According to BEEF-vdW, a neutral Au-on-Zn antisite in Mg2Sc2Au3Zn (space group P-4m2) (32-atom cell) has a density of states within about 0.4 eV of the Fermi level of 0.528 states/eV per atom.